Simulation summary

rutile GeO$_2$ (P4$_2$/mnm, No. 136), pair made of a Ga substitutional on Ge and a Ga substitutional on Ge, in its lowest form at each charge by HSE06 (remark: the supercell may bias an open shell's anisotropy; not checked against measurements) => change in formation energy at a hydrostatic volume change of -1.5% (charge 0) 174 meV, change in formation energy at a hydrostatic volume change of +1.5% (charge 0) -171 meV, change in formation energy at -2% biaxial strain in the (001) plane (charge 0) 263 meV, change in formation energy at +2% biaxial strain in the (001) plane (charge 0) -219 meV, change in formation energy at -1% strain under uniaxial stress along [100] (charge 0) 31 meV, change in formation energy at +1% strain under uniaxial stress along [100] (charge 0) -35 meV
a-In–Ga–Zn–O with cation ratio In:Ga:Zn = 5:1:6, O atom (bonded to 1 In and 2 Zn; 3.37 Å from the defect) at an O vacancy holding two H (charge 0; as two H on metals; the missing O was bonded to 1 In and 2 Zn; nearest metals Zn at 1.9 Å, In at 2.1 Å, Zn at 2.1 Å, Zn at 2.8 Å and Zn at 3.0 Å) by LAK on r²SCAN geometries (remark: such values missed their lab check; a learned potential made the glass; includes a lasting rearrangement of the glass) => quadrupole coupling C_Q of ¹⁷O 3.93 MHz
ZnGaInO$_4$ (P2/m, No. 10), pair made of a Li substitutional on Zn and a Li substitutional on Zn, with its cations ordered, net spin 0 μB at charge 0 and 1 μB at charge -1, in a metastable form at charge -1 by DD-r²SCAN => mass-weighted displacement ΔQ between the charge states (0/-1) 7.11 amu^½ Å, largest displacement of an atom between the charge states (0/-1) 1.19 Å
hydroxylated monoclinic HfO2(-111), with 2.3 terminal OH and 2.3 bridging OH per nm², surface O atom (bonded to H and Hf, and to Si of the adsorbate; donating an H bond to O; 0.2 Å above the adsorbate-free surface's top heavy atom) beside intact adsorbed SiI4, coverage 0.76 per nm² by r²SCAN ΔSCF on r²SCAN+rVV10 geometries (remark: its lab check passed, but had no case like this; partly dissociated, with a bond stretched by over 18%; at best metastable, as a reacted form is lower) => core-level O 1s binding energy (from the vacuum level of the adsorbate-free surface, calibrated to one measured line) 537.75 eV, core-level O 1s binding-energy shift (relative to the substrate's own line) 2.55 eV, initial-state part of the O 1s shift (relative to the substrate's own line) 1.80 eV, final-state (screening) part of the O 1s shift (relative to the substrate's own line) 0.75 eV
AlTi$_2$N (P6$_3$/mmc, No. 194), interstitial Na ($\mathrm{Na_{i}}$) diffusion by r2SCAN (remark: not checked against measurements) => migration barrier (within the (001) plane) 0.37 eV, upper bound on the migration barrier (in all three dimensions) 6.43 eV, solution energy at the highest saddle (against bulk Na) 5.21 eV
reaction SiH$_4$* + Cl* → SiH$_3$* + HCl* on Si-terminated NbSi$_2$(10-12) precovered with 9.1 Cl per nm², 1.53 nm² cell by RPBE//rev-vdW-DF2 (remark: the surface itself rearranges; an adsorbed state may be short-lived; the layer rearranges into a higher form than its reference, and a lower one may exist; the layer has a lower arrangement that the search missed; the barrier may be too high, as the path starts above the reactants' lowest state; the search may have missed a lower arrangement of the layer; may include a further rebuilding of the surface) => activation barrier from the separately adsorbed reactants 3.72 eV
amorphous HfO$_2$/amorphous In$_3$GaZn$_2$O$_8$ heterostructure, O atom (bonded to 1 H at 0.99 Å, 1 Zn at 2.17 Å, 1 In at 2.18 Å and 1 Hf at 2.28 Å; bonded to the added H; 0.5 Å into the amorphous In3GaZn2O8 from the interface) at an O vacancy with added 2 H (charge +2; 0.4 Å into the amorphous In3GaZn2O8 from the interface) in a stack by HSE06 ΔSCF (remark: atoms' shifts narrowly missed their lab check; one small model of the interface) => core-level O 1s binding-energy shift (relative to the mean line inside the amorphous In3GaZn2O8 without the defect) 2.09 eV
AlN (F-43m, No. 216), in shear on (111) along [-1-12], other stresses relaxed by r2SCAN => distance between the Al-N neighbours that the load stretches most (at 17.5% shear strain) 1.915 Å